[PBE+D3(BJ)] AlBNSb (P-6m2): density = 4.490 g/cm³, mean distance to the nearest neighbour = 2.002 Å, lattice constant a = 3.467 Å, lattice constant c = 6.167 Å, mean distance from the Sb site to its 3 nearest neighbours = 2.002 Å
[GLLB-SC] PbSi4C5 (I-4): mean electron effective mass = 0.36 electron masses